Crystal  Case  Method  Remark  Quadrupole coupling C_Q of ⁶⁷Zn [MHz]
a-InGaZnO₄  Zn atom (bonded to 4 O; 3.53 Å from the defect) at an O vacancy holding one H (charge +1; as H on metal; the missing O was bonded to 1 In, 2 Ga and 1 Zn; nearest metals Zn at 2.0 Å, Ga at 2.2 Å, In at 2.3 Å, Zn at 3.3 Å and Ga at 3.4 Å)  HSE06 on r2SCAN geometries  such values missed their lab check; a learned potential made the glass; includes a lasting rearrangement of the glass  25.2